a single Cu adatom at a close-packed step of V(110) was studied in DFT-PBEsol, where its nearest-neighbour distance to V at the foot of the step equals 2.40 angstrom, its qB at the foot of the step equals -0.58 e and its magnitude of the Hirshfeld spin moment at the step's foot equals 0.00 μ_B.